Task: estimate the PBEsol result for interstitial N in TaV3C (Pnma).
Answer: binding energy (BE) of one additional N atom 2.61 eV, relaxation volume Ω_rel of an interstitial nitrogen atom 5.0 Å3 and net cell magnetic moment change ΔM for one added N atom 0.00 μB

Task: estimate the r²SCAN result for interstitial N in Zr3O (R32).
Answer: binding energy (BE) of one additional N atom 3.89 eV, relaxation volume Ω_rel of an interstitial nitrogen atom 0.2 Å3 and net cell magnetic moment change ΔM for one added N atom 0.00 μB

Q: What does r²SCAN give for interstitial N in Fe7Ni2 (P-3m1)?
A: The binding energy (BE) of one additional N atom is -0.77 eV, the relaxation volume Ω_rel of an interstitial nitrogen atom is 7.7 Å3 and the net cell magnetic moment change ΔM for one added N atom is -0.86 μB.

Q: What does r²SCAN give for interstitial N in HfZrO4 (P21/c)?
A: The binding energy (BE) of one additional N atom is -4.51 eV, the relaxation volume Ω_rel of an interstitial nitrogen atom is 5.4 Å3 and the net cell magnetic moment change ΔM for one added N atom is 1 μB.

Task: estimate the r²SCAN result for the N interstitial in platinous oxide (P4_2/mmc).
Answer: binding energy (BE) of one additional N atom -3.27 eV, relaxation volume Ω_rel of an interstitial nitrogen atom 14.0 Å3 and net cell magnetic moment change ΔM for one added N atom 1.02 μB

Task: estimate the r²SCAN result for the N interstitial in AlFe3Si2 (P4/mmm).
Answer: binding energy (BE) of one additional N atom -0.56 eV, relaxation volume Ω_rel of an interstitial nitrogen atom 8.0 Å3 and net cell magnetic moment change ΔM for one added N atom 0.00 μB

Task: estimate the r²SCAN result for the N interstitial in IrSc6O12 (R-3).
Answer: binding energy (BE) of one additional N atom -3.22 eV, relaxation volume Ω_rel of an interstitial nitrogen atom 11.3 Å3 and net cell magnetic moment change ΔM for one added N atom 1 μB

Task: estimate the r2SCAN+U result for the N interstitial in CoCu2HoBa2O7 (Pmmm) (remark: 4f moments left out).
Answer: binding energy (BE) of one additional N atom -1.95 eV, relaxation volume Ω_rel of an interstitial nitrogen atom 22.1 Å3 and net cell magnetic moment change ΔM for one added N atom 1 μB

Q: What does r²SCAN give for interstitial N in SrRh2B2 (Fddd)?
A: The binding energy (BE) of one additional N atom is 0.42 eV, the relaxation volume Ω_rel of an interstitial nitrogen atom is 6.9 Å3 and the net cell magnetic moment change ΔM for one added N atom is 0.00 μB.

Task: estimate the r²SCAN result for the N interstitial in PdNi2Nb8Sb4 (I-42m).
Answer: binding energy (BE) of one additional N atom -0.04 eV, relaxation volume Ω_rel of an interstitial nitrogen atom 10.5 Å3 and net cell magnetic moment change ΔM for one added N atom 0.00 μB

Task: estimate the r²SCAN result for interstitial N in Y4Si3 (I-43d).
Answer: binding energy (BE) of one additional N atom 1.01 eV, relaxation volume Ω_rel of an interstitial nitrogen atom 5.7 Å3 and net cell magnetic moment change ΔM for one added N atom 0.00 μB

Task: estimate the r²SCAN result for interstitial N in PuFeSi2 (P21/m).
Answer: binding energy (BE) of one additional N atom 0.67 eV, relaxation volume Ω_rel of an interstitial nitrogen atom 7.9 Å3 and net cell magnetic moment change ΔM for one added N atom 0.00 μB

Task: estimate the r²SCAN result for the N interstitial in GaZn (Cmcm).
Answer: binding energy (BE) of one additional N atom -0.73 eV, relaxation volume Ω_rel of an interstitial nitrogen atom 13.9 Å3 and net cell magnetic moment change ΔM for one added N atom 0.00 μB

Q: What does r²SCAN give for the N interstitial in Nb7BaO9 (P4/mmm)?
A: The binding energy (BE) of one additional N atom is 1.17 eV, the relaxation volume Ω_rel of an interstitial nitrogen atom is 5.3 Å3 and the net cell magnetic moment change ΔM for one added N atom is 0.41 μB.

Task: estimate the r²SCAN result for the N interstitial in Nb16Ba3O23 (Cmmm).
Answer: binding energy (BE) of one additional N atom 1.08 eV, relaxation volume Ω_rel of an interstitial nitrogen atom 4.7 Å3 and net cell magnetic moment change ΔM for one added N atom 0.00 μB